Formula, Symmetry, Method, Root-mean-square displacement of Ge along one axis at 298 K by r2SCAN with dispersion forces [Å]
Ag4CdGe2S7, Cc, "r2SCAN+rVV10, harmonic", 0.119